Calculated properties

Formula; Symmetry; Theory; Result
AgIn(HPO4)2; P2_1/c; r2SCAN; "electron mass (normal to the ab plane) 0.45 m_e; electron mass (along b) 0.51 m_e; electron mass (along a) 0.52 m_e"
Tl2NiO4; Ima2; r2SCAN+U; "electron mass (along c) 0.12 m_e; electron mass (along b) 0.14 m_e; electron mass (along a) 0.18 m_e"
EuSn2I6; R-3m; r2SCAN+rVV10; "electron mass (in the ab plane) 0.28 m_e; electron mass (along c) 8.2 m_e"
Bi3InSn2Se8; C2/m; r2SCAN+rVV10; "electron mass (along b) 0.093 m_e; electron mass (along a) 0.16 m_e; electron mass (normal to the ab plane) 15 m_e"
tetragonal AgTaO3; -; r2SCAN; "electron mass (in the ab plane) 0.60 m_e; electron mass (along c) 0.31 m_e"
NaTbP4O12; P2_1/c; r2SCAN; "electron mass (at 4° from a) 0.54 m_e; electron mass (at 4° from the normal to the ab plane) 0.56 m_e; electron mass (along b) 0.57 m_e"
TlGeS2; Pnma; r2SCAN+rVV10; "electron mass (along b) 0.35 m_e; electron mass (along a) 0.38 m_e; electron mass (along c) 2.9 m_e"
CuNiF5; Immm; r2SCAN+U; "electron mass (along c) 5.2 m_e; electron mass (along b) 9.5 m_e; electron mass (along a) 12 m_e"
RbKAgH3; P2_1/m; r2SCAN; "electron mass (along b) 0.30 m_e; electron mass (at 5° from a) 0.65 m_e; electron mass (at 5° from the normal to the ab plane) 1.7 m_e"
LaBiSe3; P21/m; r2SCAN+rVV10; "electron mass (along b) 0.34 m_e; electron mass (at 11° from a) 0.58 m_e; electron mass (at 11° from the normal to the ab plane) 1.3 m_e"
YAg2ScSe4; P2/m; r2SCAN; "electron mass (along b) 0.85 m_e; electron mass (at 3° from the normal to the ab plane) 1.6 m_e; electron mass (at 3° from a) 2.4 m_e"
SrRh2O4; Pmmn; r2SCAN; "electron mass (along a) 1.1 m_e; electron mass (along c) 1.1 m_e; electron mass (along b) 1.3 m_e"
CaFeO2Br; C2/m; r2SCAN+U; "electron mass (along a) 27 m_e; electron mass (along b) 40 m_e"
LiBaCrF6; P2_1/c; r2SCAN+U; "electron mass (along b) 24 m_e; electron mass (at 2° from the normal to the ab plane) 25 m_e"
Ba3Fe2ZrO8; P-3m1; r2SCAN+U; "electron mass (in the ab plane) 4.2 m_e; electron mass (along c) 22 m_e"
SrCaHgP2; Cmc2_1; r2SCAN+rVV10; "electron mass (along c) 0.20 m_e; electron mass (along a) 0.23 m_e; electron mass (along b) 0.23 m_e"